[r2SCAN+rVV10] orthorhombic AgInTeS (I212121, No. 24): dE_g/dP = 56.1 meV/GPa, calculated slope of E_g versus the natural logarithm of volume = -2.71 eV, calculated hydrostatic deformation potential of the lowest direct gap (dE/d ln V) = -2.71 eV, bulk modulus −V(∂P/∂V) = 48.3 GPa
[r²SCAN] orthorhombic Sr5Ca6 (Immm, No. 71): magnetisation μ_0M = 0.003 T, DOS spin polarization at E_F = -11 %
[r²SCAN] trigonal RbK2TbV2O8 (P-3m1, No. 164): m_e* (∥ ab) = 1.3 m_e, electron effective mass along the c axis = 3.5 m_e
[r2SCAN+rVV10] RbNaLiP (R3m): valence-band separation E_v1 − E_v2 = 0.00 eV